Simulation summary

| crystal | system | method | remark | Bader charge of Li (at the transition state of migration) [e] | net spin moment (at the transition state of migration) [μB] | distance from Li to its nearest atom (at the transition state of migration) [Å] | strain energy of the glass (at the transition state of migration) [eV] |
|---|---|---|---|---|---|---|---|
| Li dissolved interstitially in a-SiCN:H with 21% H | charge: 0, configurational average over supercells | DFT-r2SCAN | the glass is a bond-switching model; charge or spin leaves the guest in some cells | 0.91 | 1 | 1.84 | 0.69 |